Calculated properties

Q: What does r2SCAN+rVV10//PBE0-D3(BJ) give for the gas-phase reaction Co(tmeda)Cl2 → Co(tmeda)Cl + Cl (tmeda: tetramethylethylenediamine) (remark: not checked against measurements)?
A: The ΔH<sub>r</sub>(T = 298 K) is 411.7 kJ mol⁻¹.

Q: What does r2SCAN-D4//ωB97X-D3(BJ) give for gaseous FeI2(CO)2⁺ (quartet, rearranged, cation of: dicarbonyldiiodoiron)?
A: The E<sub>el</sub>(S = 5/2) − E<sub>el</sub>(S = 3/2) is 0.21 eV.